Relaxed structures from a DFT study of Se on O's site in ZrO2 (P21/c)

They can include metastable forms and reference structures, such as a clean host or a free molecule. Learned potentials proposed many of the starting structures, and made any amorphous part.

A periodic cell (O95SeZr48, charge +4), relaxed in HSE06:
144
Lattice="-4.2917 -10.4497 -5.2508 4.2917 -10.4497 5.2508 -11.1685 5.2249 5.2802" pbc="T T T"
Zr -3.41 -10.253 -3.713
O -4.957 -9.123 -2.727
O -4.522 -11.808 -2.493
O -4.495 -6.576 -2.484
O -2.584 -14.72 -1.88
O -7.8 -9.561 -1.849
O -2.609 -9.523 -1.847
O -2.67 -4.358 -1.805
Zr -6.079 -10.671 -1.514
Zr -6.051 -5.435 -1.526
Zr -3.803 -13.277 -1.1
Zr -8.951 -8.054 -1.084
Zr -3.847 -8.091 -1.076
O -7.272 -12.161 -0.764
O -7.274 -6.908 -0.771
O -2.07 -17.316 -0.732
O -2.127 -12.11 -0.746
O -12.453 -6.926 -0.738
O -2.17 -6.947 -0.713
O -10.532 -9.188 -0.154
O -0.243 -19.634 -0.126
O -5.371 -14.372 -0.101
O -0.215 -14.382 -0.137
O -5.402 -9.185 -0.102
O -0.216 -9.174 -0.134
O -10.562 -3.993 -0.102
O -0.239 -3.961 -0.082
O -5.399 -3.92 -0.106
O -10.098 -6.517 0.129
O -4.939 -6.481 0.136
O -4.931 -11.706 0.158
O -3.01 -13.944 0.767
O -8.199 -8.742 0.782
O -13.385 -3.563 0.779
O -8.18 -3.521 0.765
O -3.049 -3.531 0.799
O -3.067 -8.788 0.867
Zr -1.301 -18.045 1.132
Zr -6.501 -12.849 1.115
Zr -1.31 -12.831 1.082
Zr -11.661 -7.621 1.117
Zr -6.515 -7.609 1.086
Zr -1.35 -7.636 1.118
Zr -11.757 -2.454 1.135
Zr -6.416 -2.542 1.148
Zr -1.335 -2.407 1.115
Zr 0.906 -15.451 1.512
Zr -4.261 -10.285 1.546
Zr -9.391 -10.23 1.533
Zr 0.977 -10.225 1.454
Zr -9.416 -5.02 1.539
Zr -4.203 -5.028 1.531
Zr 0.913 -5.017 1.534
Zr -4.19 0.24 1.494
Zr -4.186 -15.368 1.554
O -7.787 -0.966 1.802
O -2.557 -0.921 1.844
O -2.532 -16.547 1.877
O -2.513 -11.361 1.944
O -7.685 -11.346 1.873
O -12.881 -6.175 1.888
O -2.571 -6.189 1.925
O -7.706 -6.121 1.861
O -5.83 1.35 2.425
O -5.826 -14.345 2.53
O -0.653 -14.316 2.503
O -10.938 -9.106 2.505
O -5.769 -9.095 2.536
O -0.606 -9.13 2.458
O -10.965 -3.881 2.518
O -5.782 -3.911 2.521
O -0.683 -3.922 2.534
O -0.106 -11.793 2.706
O -5.393 -6.544 2.736
O -5.438 -1.353 2.735
O -5.303 -16.987 2.762
O -10.506 -11.781 2.753
O -5.375 -11.802 2.798
O -10.51 -6.557 2.757
O -0.221 -6.58 2.773
O -10.6 -1.35 2.85
O -8.603 1.044 3.135
O -8.626 -14.792 3.406
O -3.433 -14.641 3.417
O -8.6 -9.525 3.428
O 1.706 -9.536 3.38
O -8.626 -4.28 3.407
O -3.487 -4.37 3.455
Zr -1.502 -10.584 3.616
O -3.479 -9.592 3.626
Zr -6.961 -15.941 3.74
Zr -6.966 -10.691 3.749
Zr -12.051 -10.645 3.742
Zr -12.085 -5.445 3.743
Zr -6.975 -5.408 3.747
Zr -1.76 -5.43 3.747
Zr -6.918 -0.184 3.737
Zr -12.184 -0.229 3.856
Zr -9.859 -13.295 4.147
Zr 0.501 -13.282 4.149
Zr 0.609 -8.01 4.123
Zr -4.798 -7.904 4.07
Zr -4.808 -13.345 4.173
Zr -9.829 -8.046 4.157
Zr -9.843 -2.835 4.192
Zr -4.668 -2.834 4.182
Zr -9.85 2.397 4.183
O -8.154 -12.183 4.47
O 2.188 -12.162 4.467
O -8.112 -6.924 4.491
O -8.163 -1.603 4.46
O -3.171 -11.911 4.591
O -3.011 -7.089 4.612
O -0.91 -9.078 5.069
O -6.242 -3.946 5.138
O -0.676 -11.725 5.322
O -6.12 -9.119 5.251
O -5.9 -11.764 5.434
O -10.907 -11.713 5.402
O -10.921 -6.488 5.373
O -5.762 -6.501 5.366
O -0.598 -6.409 5.388
O -10.981 -1.282 5.436
O -5.786 -1.264 5.373
O -10.941 3.932 5.405
Se -3.373 -10.375 5.457
O -9.02 -3.509 6.015
O -9.01 1.607 5.96
O -9.05 -8.741 6.061
O 1.304 -8.714 6.063
O -3.9 -3.534 6.051
Zr -7.382 -7.596 6.38
Zr -1.968 -7.502 6.389
Zr -7.335 -2.365 6.365
Zr -5.099 -5.009 6.799
Zr -5.489 -10.347 6.958
O -8.555 -11.349 7.141
O -3.406 -6.252 7.12
O -8.521 -6.1 7.1
O -8.578 -0.949 7.151
O -6.661 -3.878 7.761
O -6.826 -9.1 7.86
O -6.214 -6.576 8.01
Zr -7.77 -5.446 9.011

A periodic cell (O95SeZr48, charge +2), relaxed in HSE06:
144
Lattice="-4.2917 -10.4497 -5.2508 4.2917 -10.4497 5.2508 -11.1685 5.2249 5.2802" pbc="T T T"
Zr -3.405 -10.253 -3.716
O -4.95 -9.126 -2.733
O -4.503 -11.812 -2.487
O -4.481 -6.579 -2.504
O -2.611 -14.763 -1.839
O -7.773 -9.574 -1.818
O -2.611 -9.54 -1.849
O -2.665 -4.351 -1.814
Zr -6.066 -10.684 -1.504
Zr -6.048 -5.452 -1.532
Zr -3.817 -13.29 -1.089
Zr -8.955 -8.064 -1.084
Zr -3.836 -8.084 -1.092
O -2.065 -17.36 -0.766
O -7.271 -12.171 -0.77
O -2.116 -12.154 -0.768
O -7.245 -6.965 -0.798
O -12.436 -6.919 -0.735
O -2.149 -6.945 -0.746
O -0.23 -19.639 -0.135
O -5.382 -14.399 -0.107
O -0.229 -14.396 -0.125
O -10.542 -9.183 -0.114
O -5.396 -9.187 -0.101
O -0.231 -9.185 -0.126
O -10.536 -3.985 -0.096
O -5.375 -3.951 -0.102
O -0.235 -3.968 -0.092
O -10.084 -6.513 0.136
O -4.934 -6.491 0.125
O -4.937 -11.715 0.154
O -3.049 -13.933 0.817
O -3.06 -8.765 0.788
O -8.212 -8.737 0.804
O -13.378 -3.553 0.785
O -3.04 -3.528 0.792
O -8.23 -3.438 0.856
Zr -1.303 -18.058 1.112
Zr -6.492 -12.852 1.119
Zr -1.334 -12.831 1.105
Zr -11.656 -7.616 1.126
Zr -6.52 -7.607 1.08
Zr -1.355 -7.646 1.13
Zr -11.723 -2.458 1.116
Zr -6.438 -2.472 1.056
Zr -1.335 -2.41 1.114
Zr 0.905 -15.455 1.513
Zr -4.259 -10.229 1.541
Zr 0.915 -10.228 1.498
Zr -9.425 -5.003 1.535
Zr -4.224 -5.008 1.522
Zr 0.9 -5.018 1.54
Zr -4.186 0.235 1.515
Zr -4.21 -15.42 1.554
Zr -9.394 -10.234 1.554
O -2.512 -16.555 1.841
O -7.696 -6.09 1.824
O -7.716 -0.771 1.805
O -7.681 -11.353 1.872
O -2.53 -11.314 1.857
O -12.866 -6.154 1.882
O -2.571 -6.178 1.901
O -2.537 -0.921 1.85
O -5.806 -14.322 2.522
O -0.665 -14.331 2.506
O -10.949 -9.107 2.523
O -5.823 -9.085 2.529
O -0.633 -9.131 2.478
O -10.979 -3.885 2.528
O -5.801 -3.895 2.495
O -0.678 -3.909 2.526
O -5.775 1.364 2.511
O -0.169 -11.796 2.731
O -5.39 -6.543 2.726
O -5.438 -1.344 2.745
O -5.327 -16.998 2.765
O -10.512 -11.792 2.756
O -5.342 -11.766 2.806
O -10.512 -6.561 2.763
O -0.224 -6.576 2.773
O -10.574 -1.357 2.834
O -8.657 0.986 3.287
O -8.618 -14.788 3.408
O -8.622 -9.549 3.445
O 1.712 -9.541 3.384
O -3.432 -9.391 3.43
O -8.655 -4.319 3.437
O -3.492 -4.347 3.433
O -3.506 -14.834 3.467
Zr -12.063 -10.66 3.75
Zr -1.706 -10.674 3.697
Zr -6.968 -5.399 3.729
Zr -6.927 -15.914 3.753
Zr -6.946 -10.692 3.755
Zr -12.09 -5.455 3.753
Zr -1.784 -5.453 3.752
Zr -12.171 -0.229 3.835
Zr -6.92 -0.18 3.777
Zr -9.849 -13.298 4.145
Zr 0.483 -13.271 4.146
Zr 0.564 -8.048 4.119
Zr -4.793 -7.928 4.057
Zr -4.663 -13.292 4.167
Zr -9.837 -8.052 4.168
Zr -9.851 -2.845 4.201
Zr -4.682 -2.829 4.156
Zr -9.842 2.401 4.193
O -2.864 -12.342 4.362
O -8.144 -1.658 4.442
O -8.147 -12.188 4.465
O 2.193 -12.172 4.457
O -8.11 -6.933 4.467
O -3.022 -6.987 4.589
O -0.894 -9.124 5.082
O -6.248 -3.944 5.127
O -6.184 -9.124 5.216
O -5.885 -11.752 5.425
O -10.905 -11.716 5.393
O -0.613 -11.711 5.371
O -10.935 -6.496 5.389
O -5.772 -6.494 5.37
O -0.612 -6.456 5.391
O -10.976 -1.287 5.436
O -5.791 -1.263 5.387
O -10.948 3.939 5.411
Se -3.322 -9.957 5.665
O -9.051 -3.506 6.042
O -3.901 -3.536 6.045
O -9.043 1.661 6.028
O -9.067 -8.727 6.065
O 1.314 -8.73 6.066
Zr -7.389 -7.583 6.371
Zr -2.037 -7.543 6.386
Zr -7.348 -2.383 6.365
Zr -5.089 -5.011 6.794
Zr -5.479 -10.329 6.917
O -8.535 -11.337 7.118
O -3.419 -6.247 7.132
O -8.546 -6.105 7.1
O -8.563 -0.921 7.122
O -6.816 -9.085 7.834
O -6.657 -3.884 7.754
O -6.219 -6.573 8.013
Zr -7.777 -5.452 9.004

A periodic cell (O95SeZr48, charge +2), relaxed in HSE06:
144
Lattice="-4.2917 -10.4497 -5.2508 4.2917 -10.4497 5.2508 -11.1685 5.2249 5.2802" pbc="T T T"
Zr -3.367 -10.205 -3.709
O -4.946 -9.115 -2.755
O -4.493 -11.811 -2.495
O -4.517 -6.585 -2.509
O -2.621 -14.784 -1.827
O -7.775 -9.575 -1.844
O -2.628 -9.567 -1.824
O -2.716 -4.45 -1.716
Zr -6.057 -10.663 -1.536
Zr -6.121 -5.515 -1.528
Zr -3.807 -13.284 -1.075
Zr -8.988 -8.078 -1.089
Zr -3.821 -8.057 -1.092
O -2.083 -17.406 -0.801
O -7.244 -12.162 -0.811
O -2.099 -12.168 -0.784
O -7.277 -6.974 -0.782
O -2.078 -6.989 -0.797
O -12.448 -6.909 -0.758
O -0.163 -19.535 -0.106
O -5.379 -14.417 -0.117
O -0.227 -14.377 -0.104
O -10.549 -9.174 -0.091
O -5.384 -9.191 -0.132
O -0.239 -9.163 -0.103
O -10.543 -3.952 -0.099
O -5.508 -4.039 -0.062
O -0.277 -3.914 -0.145
O -4.927 -11.721 0.121
O -10.099 -6.501 0.147
O -4.926 -6.513 0.12
O 0.056 -1.209 0.098
O -3.079 -3.386 0.692
O -3.066 -13.952 0.81
O -8.198 -8.75 0.784
O -3.066 -8.708 0.814
O -13.323 -3.495 0.831
O -8.24 -3.498 0.832
Zr -1.34 -18.052 1.108
Zr -6.487 -12.833 1.102
Zr -1.372 -12.826 1.095
Zr -11.661 -7.613 1.128
Zr -6.496 -7.618 1.11
Zr -1.356 -7.596 1.105
Zr -11.609 -2.389 1.147
Zr -1.298 -2.453 1.19
Zr -6.545 -2.403 1.169
Zr -4.27 -15.454 1.541
Zr 0.914 -15.473 1.538
Zr -9.394 -10.214 1.548
Zr -4.261 -10.226 1.511
Zr 0.813 -10.165 1.53
Zr -4.239 -4.998 1.531
Zr 0.93 -5.014 1.527
Zr -4.241 0.211 1.534
Zr -9.409 -5.019 1.554
O -2.502 -0.891 1.735
O -2.558 -16.577 1.834
O -2.562 -11.32 1.823
O -2.517 -6.068 1.805
O -7.694 -11.359 1.856
O -12.861 -6.127 1.871
O -7.696 -6.136 1.863
O -7.682 -0.903 1.885
O -5.823 -14.322 2.517
O -0.725 -14.349 2.52
O -10.972 -9.103 2.536
O -5.813 -9.088 2.503
O -0.656 -9.083 2.527
O -10.966 -3.9 2.545
O -5.807 -3.876 2.533
O -0.653 -3.88 2.514
O -5.814 1.338 2.524
O -5.335 -6.539 2.735
O -5.366 -17.021 2.771
O -10.504 -11.775 2.776
O -5.355 -11.784 2.756
O -0.316 -11.782 2.77
O -10.524 -6.57 2.783
O -0.205 -6.558 2.761
O -10.499 -1.377 2.78
O -5.352 -1.336 2.767
Se 2.371 -12.707 3.116
O -8.632 -14.75 3.427
O -3.509 -14.799 3.44
O -3.503 -9.551 3.421
O -8.608 -9.517 3.402
O -8.628 -4.325 3.446
O -3.455 -4.299 3.379
O 1.674 -9.633 3.503
O -8.603 0.919 3.451
Zr -6.903 -10.655 3.717
Zr -1.832 -10.653 3.748
Zr -6.918 -5.438 3.741
Zr -1.762 -5.448 3.74
Zr -6.927 -15.889 3.751
Zr -12.067 -10.652 3.763
Zr -12.076 -5.444 3.757
Zr -12.082 -0.258 3.765
Zr -6.91 -0.212 3.764
Zr -4.651 -8.031 4.133
Zr -9.828 2.395 4.139
Zr -4.69 -13.288 4.163
Zr 0.118 -13.343 4.166
Zr -9.749 -13.205 4.188
Zr -9.826 -8.065 4.18
Zr 0.486 -8.051 4.186
Zr -9.824 -2.844 4.181
Zr -4.667 -2.825 4.159
O -2.945 -6.941 4.449
O -2.96 -12.192 4.478
O -8.091 -12.119 4.511
O -8.124 -6.912 4.528
O -8.123 -1.717 4.497
O -6.221 -9.162 5.12
O -1.083 -9.203 5.15
O -6.237 -3.956 5.155
O -0.659 -11.765 5.388
O -10.929 -11.681 5.409
O -5.768 -11.707 5.391
O -10.937 -6.467 5.44
O -5.751 -6.496 5.352
O -0.628 -6.51 5.388
O -5.785 -1.264 5.392
O -10.941 -1.25 5.406
O -9.008 -8.826 5.999
O -3.9 -8.732 6.041
O -3.888 -3.508 6.028
O 1.238 -8.715 6.067
O -9.065 -3.534 6.109
O -9.111 1.744 6.058
Zr -7.249 -7.716 6.287
Zr -2.191 -7.626 6.372
Zr -7.347 -2.365 6.358
Zr -5.065 -10.243 6.787
Zr -5.063 -5.009 6.768
O -8.545 -11.348 7.134
O -3.372 -6.11 7.086
O -8.539 -0.882 7.107
O -8.566 -6.08 7.176
O -6.578 -9.175 7.744
O -6.649 -3.847 7.774
O -6.147 -6.515 7.975
Zr -7.603 -5.199 8.992

A periodic cell (O95SeZr48), relaxed in HSE06:
144
Lattice="-4.2917 -10.4497 -5.2508 4.2917 -10.4497 5.2508 -11.1685 5.2249 5.2802" pbc="T T T"
Zr -3.358 -10.22 -3.725
O -4.951 -9.143 -2.766
O -4.496 -11.821 -2.492
O -4.551 -6.635 -2.525
O -2.629 -14.789 -1.821
O -7.775 -9.576 -1.848
O -2.632 -9.59 -1.809
O -2.87 -4.623 -1.725
Zr -6.051 -10.678 -1.539
Zr -6.117 -5.527 -1.53
Zr -3.82 -13.294 -1.087
Zr -8.986 -8.08 -1.091
Zr -3.823 -8.08 -1.095
O -2.09 -17.4 -0.812
O -7.243 -12.172 -0.816
O -2.097 -12.18 -0.795
O -7.274 -6.989 -0.778
O -2.064 -7.038 -0.815
O -12.418 -6.935 -0.779
O -0.166 -19.541 -0.135
O -5.389 -14.422 -0.116
O -0.239 -14.396 -0.111
O -10.542 -9.172 -0.102
O -5.391 -9.203 -0.123
O -0.214 -9.205 -0.111
O -5.524 -4.058 -0.061
O -10.543 -3.954 -0.098
O -0.181 -4.048 -0.058
O -4.927 -11.727 0.129
O -10.08 -6.494 0.144
O -4.927 -6.537 0.123
O -3.073 -13.955 0.811
O -8.209 -8.737 0.814
O -3.065 -8.733 0.814
O -13.333 -3.473 0.839
O -8.251 -3.479 0.848
O -3.133 -3.474 0.797
Zr -1.34 -18.072 1.089
Zr -6.49 -12.831 1.108
Zr -1.356 -12.835 1.087
Zr -11.653 -7.616 1.121
Zr -6.499 -7.621 1.123
Zr -1.332 -7.644 1.11
Zr -1.333 -2.455 1.146
Zr -11.611 -2.381 1.146
Zr -6.539 -2.394 1.152
Zr -4.269 -15.458 1.535
Zr 0.9 -15.476 1.549
Zr -4.258 -10.233 1.531
Zr 0.965 -10.217 1.492
Zr -4.254 -5.025 1.544
Zr 0.919 -5.024 1.526
Zr -4.243 0.197 1.519
Zr -9.396 -10.224 1.558
Zr -9.408 -5.016 1.559
O -2.574 -16.6 1.827
O -2.556 -11.334 1.82
O -7.681 -6.106 1.841
O -2.52 -6.116 1.815
O -7.691 -0.87 1.846
O -2.517 -0.912 1.76
O -7.68 -11.338 1.851
O -12.817 -6.1 1.859
O -0.772 -14.372 2.505
O -5.82 -14.32 2.515
O -10.96 -9.09 2.536
O -5.822 -9.102 2.521
O -0.635 -9.119 2.519
O -10.965 -3.878 2.54
O -5.819 -3.877 2.533
O -0.672 -3.9 2.518
O -5.809 1.336 2.509
O -0.274 -11.834 2.737
O -5.363 -17.032 2.767
O -5.353 -11.789 2.767
O -10.492 -11.749 2.778
O -10.503 -6.567 2.782
O -5.359 -6.568 2.756
O -0.196 -6.578 2.753
O -10.528 -1.334 2.786
O -5.36 -1.337 2.75
O -8.624 -14.759 3.439
O -3.523 -14.824 3.449
O -3.501 -9.568 3.438
O 1.72 -9.562 3.409
O -3.487 -4.352 3.429
O -8.643 -9.577 3.467
O -8.655 -4.357 3.483
O -8.633 0.925 3.454
Zr -6.929 -15.894 3.749
Zr -1.794 -10.671 3.716
Zr -1.77 -5.462 3.731
Zr -6.93 -0.193 3.733
Se 2.487 -12.613 3.782
Zr -12.067 -10.65 3.76
Zr -6.895 -10.641 3.75
Zr -12.067 -5.451 3.761
Zr -6.935 -5.452 3.764
Zr -12.134 -0.239 3.776
Zr 0.163 -13.404 4.14
Zr -4.675 -2.83 4.146
Zr -4.686 -13.289 4.167
Zr -9.747 -13.202 4.178
Zr -9.823 -8.058 4.189
Zr 0.483 -8.07 4.151
Zr -4.689 -8.048 4.174
Zr -9.841 -2.815 4.179
Zr -9.873 2.422 4.184
O -8.078 -7.017 4.442
O -8.105 -1.715 4.443
O -2.951 -12.21 4.456
O -8.069 -12.145 4.494
O -2.953 -6.964 4.452
O -1.08 -9.212 5.136
O -6.234 -3.943 5.134
O -6.246 -9.165 5.162
O -0.653 -11.774 5.368
O -10.933 -11.696 5.403
O -5.766 -11.705 5.402
O -10.924 -6.495 5.409
O -5.762 -6.49 5.37
O -0.63 -6.514 5.376
O -10.955 -1.299 5.405
O -5.779 -1.248 5.378
O -10.939 4.013 5.431
O 1.25 -8.753 6.029
O -3.897 -3.481 6.036
O -9.101 -8.689 6.141
O -3.91 -8.718 6.063
O -9.118 -3.376 6.099
O -9.082 1.754 6.084
Zr -7.347 -2.344 6.334
Zr -7.381 -7.567 6.418
Zr -2.194 -7.624 6.36
Zr -5.063 -5.005 6.748
Zr -5.119 -10.198 6.807
O -8.34 -5.798 6.809
O -8.528 -11.307 7.092
O -3.348 -6.084 7.065
O -8.504 -0.841 7.085
O -6.585 -3.776 7.733
O -6.642 -9.105 7.784
O -6.097 -6.479 7.988
Zr -7.592 -5.167 8.899
